DFT results

GeSi5 in I-4m2, -1.5% biaxial strain in (110), no Poisson relaxation / PET-MAD-S 1.6 (machine-learned potential) / lowest zone-center optical phonon frequency (negative if imaginary): 119.5 cm-1
Mn2NiGaAl4 in Pmmm / PET-OMat-S (machine-learned potential) / lowest zone-center optical phonon frequency (negative if imaginary): 85.63 cm-1
Li8Te3O in Pm-3m / DFT (PBE) / lowest zone-center optical phonon frequency (negative if imaginary): -140.3 cm-1 / average high-frequency dielectric constant: 4.987
lithium chromium titanate in Imma / MACE-MPA-0 (machine-learned potential) / lowest zone-center optical phonon frequency (negative if imaginary): -93.20 cm-1
MgZnO2 in Pmn21 / DFT (PBE) / lowest zone-center optical phonon frequency (negative if imaginary): 78.19 cm-1
hcp ruthenium in P6_3/mmc, +3% biaxial strain in (10-10), no Poisson relaxation / GFN1-xTB (tight binding) / lowest zone-center optical phonon frequency (negative if imaginary): 112.4 cm-1
CdSiCS in P3m1, -1% [0001] uniaxial strain / DFT (PBEsol) / lowest zone-center optical phonon frequency (negative if imaginary): 77.43 cm-1
ordered LiTa0.5Nb0.5O3 in C2 / DFT (PBE) / lowest zone-center optical phonon frequency (negative if imaginary): 71.20 cm-1
Al4P3Bi in Amm2 / r2SCAN meta-GGA / lowest zone-center optical phonon frequency (negative if imaginary): 49.89 cm-1
ordered Cd0.5Zn0.5Se0.5Te0.25S0.25 in P3m1, in the Hg2Zn2Se2TeS lattice / PET-MAD-S 1.6 (machine-learned potential) / lowest zone-center optical phonon frequency (negative if imaginary): 29.53 cm-1
ThP2C in R-3m / DFT (PBEsol) / lowest zone-center optical phonon frequency (negative if imaginary): -262.6 cm-1
Ge3C in P3m1 / MACE-MPA-0 (machine-learned potential) / lowest zone-center optical phonon frequency (negative if imaginary): 50.98 cm-1
calcium iodide in Pnnm, uniaxial [010] strain of +1.6%, laterally clamped / DFT (PBEsol) / lowest zone-center optical phonon frequency (negative if imaginary): 30.85 cm-1 / average high-frequency dielectric constant: 3.941 / polarization-averaged long-wavelength refractive index: 1.985; vs lab value: unstrained CaI2 (P-3m1): refractive index = 1.8 (at 410 nm)
RhMn3N in Pm-3m, external pressure of 6 GPa / r2SCAN meta-GGA / lowest zone-center optical phonon frequency (negative if imaginary): -172.9 cm-1
rhenium trioxide in P6_322, (0001)-plane biaxial strain: -1.5% / MACE-MPA-0 (machine-learned potential) / lowest zone-center optical phonon frequency (negative if imaginary): 185.3 cm-1
sodium arsenide in P6_3/mmc / SevenNet-0 (machine-learned potential) / lowest zone-center optical phonon frequency (negative if imaginary): 56.93 cm-1